Computed values

* gaseous GaMe3(PMe3)⁺, doublet, cation of: trimethyl(trimethylphosphine)gallium: ωB97X-D3(BJ) largest C-Ga-P angle 110 degrees